{"formula": "NiCo3", "sg": "P-6m2", "xc": "mBEEF", "net magnetic moment μ [μB/atom]": 1.5}
{"formula": "Co4Al3Si", "sg": "P4/mmm", "case": "at 2.5 GPa", "xc": "PBEsol", "net magnetic moment μ [μB/atom]": 0.1}
{"formula": "OsKOCl4", "sg": "C2/m", "case": "-1.6% [010] uniaxial strain", "xc": "r²SCAN+D3(BJ)", "remark": "doubtful: the k-mesh, or the interpolation on it, may be too coarse", "net magnetic moment μ [μB/atom]": 0.1}
{"formula": "Li2MnSiSe4", "sg": "I-42m", "case": "+1.5% biaxial strain in the (001) plane", "xc": "HSE06", "net magnetic moment μ [μB/atom]": 0.6}